Computed values

Crystal & Symmetry & Case & Functional & Remark & Result & experiment \\
\hline
tetragonal Ca2 S4 Sn1 & P-4, No. 81 & - & r²SCAN+rVV10 & - & V/N 26.9 Å^3/atom & - \\
tetragonal Mn3 Pt1 & P-4m2, No. 115 & - & DFT (r2SCAN) & - & largest local moment 3.86 μ_B; magnetization 0.00 T; absolute value of the spin polarization at EF 0.00 %; E(lowest non-FM order) − E(FM) -234 meV per magnetic atom & Mn3 Pt1 (phase not stated): ordered moment 3 μB (for Mn, triangular structure, neutron diffraction) \\
monoclinic Fe3 Mn1 O12 Y4 & P2_1/c, No. 14 & - & hybrid DFT (HSE06) & - & calculated band gap 2.34 eV & - \\
orthorhombic Al5 Au1 Si4 & Pmm2, No. 25 & - & PET-MAD, harmonic, on a structure that the potential relaxed and DFT didn't & - & wavenumber of the lowest-lying q = 0 optical phonon computed with an ML potential (negative for an unstable mode) 13 cm⁻¹; MLIP highest zone-center phonon frequency without the non-analytical correction 491 cm⁻¹; MLIP-predicted frequency of the softest cell-doubling mode (negative for an unstable mode) 5 cm⁻¹; largest imaginary phonon frequency from a machine-learning potential (given as negative, 0 if none) 0 cm⁻¹; MLIP maximum phonon frequency 491 cm⁻¹; average phonon frequency from a machine-learning interatomic potential 255 cm⁻¹ & - \\
orthorhombic Ag2 Nb1 S4 Ti1 & Pmmn, No. 59 & - & r²SCAN+rVV10 & - & largest local moment 0.35 μ_B; magnetization 0.00 T; E(lowest non-FM order) − E(FM) -25 meV per magnetic atom & - \\
LaFeZn2Ga4 & P-4m2 & - & DFT-PBEsol & - & bulk modulus B 87 GPa & - \\
tetragonal Mn6 Na1 O12 P1 & I4_1/acd, No. 142 & - & r²SCAN+U & - & mass density 4.55 g/cc; energy above the lowest-energy combination of other phases 6 meV atom⁻¹ & - \\
monoclinic H1 Mo3 O6 & P2_1/c, No. 14 & - & DFT (r2SCAN) & - & heat of formation -1.85 eV per atom & - \\
monoclinic O5 Ru1 V2 & P2/c, No. 13 & - & r²SCAN+U & - & V/N 10.4 Å^3/atom & - \\
hexagonal Ge2 N4 Ti1 & P6_3/mmc, No. 194 & - & DFT (r2SCAN) & - & heat of formation -0.54 eV per atom & - \\
monoclinic O6 W1 Zn3 & C2, No. 5 & - & DFT (r2SCAN) & - & V/N 11.6 Å^3/atom & - \\
trigonal Co1 Cr2 Ga1 & P-3m1, No. 164 & compare: mixture & DFT-PBEsol & - & V0 (PBEsol) 11.64 Å^3/atom; E_f (PBEsol) -0.088 eV per atom; maximum local magnetic moment (PBEsol) 2.13 μ_B & - \\
monoclinic B1 Bi1 Mn1 Y2 & C2/m, No. 12 & - & r²SCAN+rVV10 & - & calculated band gap 0.00 eV & - \\
monoclinic Ir1 S3 Sc1 & P2_1/c, No. 14 & - & r²SCAN+rVV10 & - & mass density 6.23 g/cc; energy above the lowest-energy combination of other phases 141 meV atom⁻¹; crystal binding energy relative to isolated atoms 5.43 eV per atom & - \\
trigonal Ba2 K1 Mo1 Nb2 O9 & P-3m1, No. 164 & - & DFT (r2SCAN) & - & net magnetization after relaxing the spin orientations 0.00 T; m_net per magnetic atom (spins free to rotate) 0.00 μ_B & - \\
triclinic C1 Co8 F9 Mg4 N1 O39 Si16 & P1, No. 1 & - & r²SCAN+U+rVV10 & the magnetic order is undecided & largest local moment 2.63 μ_B; magnetization 0.26 T; E(lowest non-FM order) − E(FM) 0.0 meV per magnetic atom & - \\
NiAs-type MnO & - & - & r²SCAN+rVV10 & - & mass density 5.52 g/cc; energy above the lowest-energy combination of other phases 106 meV atom⁻¹; crystal binding energy relative to isolated atoms 4.98 eV per atom & MnO (Fm-3m): cohesive energy 915.1 kJ/mol (298.15 K, atomisation enthalpy at 298 K); MnO (manganosite, Fm-3m): density 5.365 g/cm³ (from cell volume) \\
CoSnO4 & R-3m & - & r²SCAN+U+rVV10 & the magnetic order is undecided & largest local moment 1.54 μ_B; magnetization 0.17 T; E(lowest non-FM order) − E(FM) 0.0 meV per magnetic atom & - \\
ReCoB & Pnma & (112) surface, no spin & DFT (r2SCAN) & - & vacuum work function 5.07 eV & - \\
monoclinic Ba2 Ni1 O4 Pd1 & P2_1/m, No. 11 & - & hybrid DFT (HSE06) & - & calculated band gap 3.33 eV & - \\
hexagonal Fe6 In1 Sn1 & P-6m2, No. 187 & - & DFT (r2SCAN) & - & bulk modulus B 126 GPa & - \\
orthorhombic ordered W4.75Mo0.25Si & Pmmm, No. 47 & - & DFT (r2SCAN) & - & V/N 15.3 Å^3/atom & - \\
orthorhombic N5 Ru1 Sr2 Ti2 & Immm, No. 71 & (001)-oriented surface & DFT (r2SCAN) & - & vacuum work function 4.26 eV & - \\
orthorhombic Ba1 S3 Zn2 & Pmmm, No. 47 & - & DFT (r2SCAN) & - & magnetization M 0.00 μB per atom & - \\